When Cs3Tl3Cr2Se6 (P-62m) is calculated with PBE, the largest atomic moment is 2.69 μB, the magnetisation is 0.00 T and the lead of parallel spins over the best other order is -80 meV per magnetic atom. We ran r²SCAN+rVV10 on CdSnSeBr2 (Cmcm) and found that its density is 5.53 g/cm³, its energy above competing phases is 9 meV/atom and its cohesive energy is 2.90 eV/atom.